Fe4UC4 in I4/m
functional: DFT-PBEsol
lowest q = 0 optical phonon frequency ν_opt (minus sign if imaginary): 113.5 cm^-1